DFT results

r²SCAN predicts that CrSn3 [I4/mmm] has a crystal density of 7.082 g cm⁻³, an average nearest-neighbor distance of 3.210 Å, a cell parameter a of 4.567 Å, a c-axis lattice parameter of 18.35 Å and a mean bond length between the Sn site and its 12 nearest neighbours of 3.234 Å.